Q: What does r²SCAN+rVV10 give for the (100) surface of alpha-SnS (space group Pnma) (ending in Sn over S)?
A: The E<sub>surf</sub> is 0.27 J/m2.

Task: estimate the r2SCAN result for hexagonal Sc<sub>2</sub>O<sub>2</sub>S(10-10) surface (space group P6<sub>3</sub>/mmc) (outermost layer half a layer of S, subsurface ScO).
Answer: E<sub>surf</sub> 0.96 J/m2

Task: estimate the r2SCAN result for hexagonal YAgSn(10-10) surface (space group P6<sub>3</sub>mc) (outermost layer half a layer of Y, subsurface AgSn).
Answer: E<sub>surf</sub> 1.43 J/m2

Task: estimate the r2SCAN result for the (001) surface of SrP2O6 (space group P21/c) (ending in Sr over O).
Answer: E<sub>surf</sub> 0.92 J/m2

Q: What does r²SCAN+rVV10 give for triclinic C<sub>9</sub>H<sub>7</sub>BrCuN<sub>3</sub>O<sub>2</sub>(111) surface (space group P-1) (outermost layer OH<sub>2</sub> (out of C<sub>4</sub>O<sub>2</sub>H<sub>4</sub>), subsurface C<sub>4</sub>OH<sub>2</sub> (out of C<sub>4</sub>O<sub>2</sub>H<sub>4</sub>) and CuC<sub>4</sub>N<sub>2</sub>H)?
A: The E<sub>surf</sub> is 0.21 J/m2.

Q: What does r2SCAN give for rhombohedral PdTe(11-20) surface (space group R3m) (outermost layer Te, subsurface Pd)?
A: The E<sub>surf</sub> is 0.44 J/m2.

Task: estimate the r2SCAN result for the (111) surface of B2 ScMg (space group Pm-3m) (ending in half a plane of Sc over Mg).
Answer: E<sub>surf</sub> 1.31 J/m2

Task: estimate the r²SCAN+U result for monoclinic MnGa<sub>2</sub>F<sub>6</sub>(11-1) surface (space group C2/c) (outermost layer F (out of GaF<sub>4</sub>), subsurface Ga, GaF<sub>3</sub> (out of GaF<sub>4</sub>) and F).
Answer: E<sub>surf</sub> 0.56 J/m2

Task: estimate the r2SCAN result for monoclinic ZrNb<sub>5</sub>C<sub>5</sub>(010) surface (space group C2/m) (outermost layer ZrNb<sub>5</sub>C<sub>5</sub>, subsurface ZrNb<sub>5</sub>C<sub>5</sub>).
Answer: E<sub>surf</sub> 1.77 J/m2

Q: What does r²SCAN+rVV10 give for the (0001) surface of rhombohedral graphite (C) (space group R-3m) (ending in C over C)?
A: The E<sub>surf</sub> is 0.21 J/m2.
When C (graphite, P63/mmc) is measured, the surface energy is 0.11 J/m² ((0001) face, basal plane, approximate).

Q: What does r²SCAN+rVV10 give for tetragonal Hg<sub>2</sub>TeS(100) surface (space group P-4m2) (outermost layer half a layer of HgTe, subsurface HgS)?
A: The E<sub>surf</sub> is 0.37 J/m2.

Task: estimate the r2SCAN result for tetragonal RuPdAl<sub>2</sub>(110) surface (space group P4/mmm) (outermost layer RuPdAl<sub>2</sub>, subsurface RuPdAl<sub>2</sub>).
Answer: E<sub>surf</sub> 2.01 J/m2

Task: estimate the r²SCAN+U result for monoclinic KCrF<sub>3</sub>(010) surface (outermost layer half a layer of K, subsurface F).
Answer: E<sub>surf</sub> 0.43 J/m2

Task: estimate the r2SCAN result for cubic NbCoRuZn(110) surface (space group F-43m) (outermost layer NbCoRuZn, subsurface NbCoRuZn).
Answer: E<sub>surf</sub> 2.36 J/m2

Q: What does r2SCAN give for a (010)-oriented surface of syngenite (K<sub>2</sub>Ca(SO<sub>4</sub>)<sub>2</sub>·H<sub>2</sub>O) (outermost layer K, subsurface 2 O)?
A: The E<sub>surf</sub> is 0.33 J/m2.

Q: What does r2SCAN give for the (110) surface of Ni5O4(AsO4)2 (space group C2/m) (ending in half a plane of Ni over O)?
A: The E<sub>surf</sub> is 1.11 J/m2.

Task: estimate the r²SCAN+rVV10 result for the (100) surface of zinc-blende GaSb (space group F-43m) (ending in half a plane of Ga over Sb).
Answer: E<sub>surf</sub> 0.88 J/m2

Q: What does r2SCAN give for orthorhombic Hg(OH)F(001) surface (space group P2<sub>1</sub>2<sub>1</sub>2<sub>1</sub>) (outermost layer Hg, subsurface OHF)?
A: The E<sub>surf</sub> is 0.48 J/m2.

Task: estimate the r²SCAN+rVV10 result for triclinic C<sub>2</sub>H<sub>7</sub>GdO<sub>8</sub>S(01-1) surface (space group P-1) (outermost layer O, subsurface H).
Answer: E<sub>surf</sub> 0.44 J/m2

Task: estimate the r²SCAN+rVV10 result for vacancy-ordered double perovskite Cs<sub>2</sub>TeCl<sub>6</sub>(111) surface (outermost layer CsCl<sub>3</sub>, subsurface Te).
Answer: E<sub>surf</sub> 0.16 J/m2

Task: estimate the r2SCAN result for triclinic CuWO<sub>4</sub>(221) surface (space group P-1) (outermost layer 2 O, subsurface CuO).
Answer: E<sub>surf</sub> 0.44 J/m2

Task: estimate the r2SCAN result for tetragonal LaMnSbO(110) surface (space group P4/nmm) (outermost layer half a layer of MnO, subsurface LaSb).
Answer: E<sub>surf</sub> 1.25 J/m2

Task: estimate the r²SCAN+U result for dittmarite-type KNiPO<sub>4</sub>·H<sub>2</sub>O(110) surface (outermost layer H (out of KH), subsurface O, H, O, K (out of KH) and Ni).
Answer: E<sub>surf</sub> 0.60 J/m2

Q: What does r²SCAN+U give for tetragonal Ca<sub>6</sub>MoO<sub>8</sub>(101) surface (space group I4/mmm) (outermost layer half a layer of Ca, subsurface O)?
A: The E<sub>surf</sub> is 1.42 J/m2.